DFT results

Calculations on Sn5GeSi3C (Cm, monoclinic) with DFT-HSE06 yield a density of states N(E) averaged over approximately EF ± 0.4 eV of 0.040 states/eV per atom and an E_mix (ref. Sn5GeSi4 and Sn5GeC4, both Imm2) of 56.09 meV per atom.